DFT results

Compound & Method & Remark & Calculated E$_g$,ins [eV] \\
\hline
4H-SiC covered by a-MgTiO$_3$ & dielectric-dependent PBE0 & a learned potential made the glass & 5.24 \\
4H-SiC covered by a-Ba$_{0.6}$Nd$_{0.4}$O$_{1.2}$ & dielectric-dependent PBE0 & a learned potential made the glass; 4f levels left out & 4.44 \\
GaN covered by a-Al$_{0.5}$Zn$_{0.5}$O$_{0.76}$N$_{0.33}$ & dielectric-dependent PBE0 & a learned potential made the glass & 3.90 \\
GaN covered by a-Si$_{0.7}$B$_{0.3}$O$_{1.85}$ & dielectric-dependent PBE0 & a learned potential made the glass & 10.3 \\
GaN covered by a-Al$_{0.7}$La$_{0.3}$O$_{1.5}$ & dielectric-dependent PBE0 & a learned potential made the glass & 6.49 \\
GaN covered by a-Al$_{0.5}$Sn$_{0.5}$O$_{1.5}$N$_{0.17}$ & dielectric-dependent PBE0 & a learned potential made the glass & 3.76 \\
amorphous B2O3 on GaN & dielectric-dependent PBE0 & a learned potential made the glass & 10.4 \\
GaN covered by a-Al$_{0.7}$Sr$_{0.3}$O$_{1.35}$ & dielectric-dependent PBE0 & a learned potential made the glass & 6.61 \\
4H-SiC covered by a-La$_{0.6}$Zr$_{0.4}$O$_{1.24}$N$_{0.31}$ & dielectric-dependent PBE0 & a learned potential made the glass & 4.15 \\
4H-SiC covered by a-Si$_2$Ta$_2$O$_9$ & dielectric-dependent PBE0 & a learned potential made the glass & 6.76 \\
4H-SiC covered by a-LaYO$_3$ & dielectric-dependent PBE0 & a learned potential made the glass & 5.39 \\
4H-SiC covered by a-Si$_{0.6}$Nd$_{0.4}$O$_{1.1}$N$_{0.47}$ & dielectric-dependent PBE0 & a learned potential made the glass; 4f levels left out & 5.33 \\
4H-SiC covered by a-AlLaO$_3$ & dielectric-dependent PBE0 & a learned potential made the glass & 6.15 \\
amorphous Mg0.6Al0.4O1.2 on 4H-SiC & dielectric-dependent PBE0 & a learned potential made the glass & 6.40 \\
GaN covered by a-P$_{0.7}$La$_{0.3}$O$_{2.2}$ & dielectric-dependent PBE0 & a learned potential made the glass & 8.75 \\
GaN covered by a-Si$_{0.9}$Ge$_{0.1}$O$_2$ & dielectric-dependent PBE0 & a learned potential made the glass & 9.24 \\
GaN covered by a-Al$_{0.5}$Mg$_{0.5}$O$_{0.76}$N$_{0.33}$ & dielectric-dependent PBE0 & a learned potential made the glass & 4.75 \\
GaN covered by a-Si$_{0.8}$Ge$_{0.2}$O$_2$ & dielectric-dependent PBE0 & a learned potential made the glass & 8.89 \\
4H-SiC covered by a-BLaO$_3$ & dielectric-dependent PBE0 & a learned potential made the glass & 6.77 \\
4H-SiC covered by a-SiO$_{1.22}$N$_{0.52}$ & dielectric-dependent PBE0 & a learned potential made the glass & 6.58 \\
4H-SiC covered by a-Ta$_{0.6}$Nd$_{0.4}$O$_{1.28}$N$_{0.55}$ & dielectric-dependent PBE0 & a learned potential made the glass; 4f levels left out & 3.98 \\
4H-SiC covered by a-Lu$_{0.7}$Al$_{0.3}$O$_{1.5}$ & dielectric-dependent PBE0 & a learned potential made the glass & 6.14 \\
4H-SiC covered by a-Y$_{0.7}$Al$_{0.3}$O$_{0.91}$N$_{0.39}$ & dielectric-dependent PBE0 & a learned potential made the glass & 4.06 \\
amorphous Al0.9Y0.1O1.5 on 4H-SiC & dielectric-dependent PBE0 & a learned potential made the glass & 7.05 \\